Computed values

Li2GeTe3 (Imm2) | HSE06 | volume 30.2 A^3/atom
CrInFBr$_2$ (P4/mmm, no. 123) | PBEsol+DMFT | maximum long-time d-shell magnetic moment in the paramagnetic phase 3.914 μB | max. instantaneous d moment 3.951 μB
TiZrK$_2$O$_6$ (Cm, no. 8), 1:1 superlattice | PBEsol | conduction-band effective mass 1.40 mₑ
Ni$_2$Pt$_4$Zr$_3$Hf$_3$ (P$\bar{1}$, no. 2), 2:2 superlattice | r2SCAN | D$_{calc}$ 13.07 g/cc | mean distance to the closest neighbouring atom 2.718 Å | a 5.380 Å | lattice parameter b 8.508 Å | unit-cell parameter c 9.546 Å | mean Hf–neighbor distance (7 nearest neighbors) 2.784 Å
Pb$_2$AgMgLa$_4$ (P4/mmm, no. 123), 1:1 superlattice | PBEsol | volume 29.4 A^3/atom
zinc blende BP | r2SCAN | direction-averaged hole mass m$_h$ (harmonic mean) 0.265 mₑ | median optical transition energy E$_{med}$ 6.410 eV
GaPdZr (P6$_3$/mmc, no. 194) | LDA (VWN) | average DOS within approximately ±0.4 eV of the Fermi level 0.570 states/eV per atom
Al$_3$CuRh$_2$Pt$_2$ (Pmmm, no. 47), 1:1 superlattice | r2SCAN | D$_{calc}$ 11.34 g/cc | mean distance to the closest neighbouring atom 2.579 Å | a 3.256 Å | lattice parameter b 4.069 Å | unit-cell parameter c 8.187 Å | mean Rh–neighbor distance (8 nearest neighbors) 2.612 Å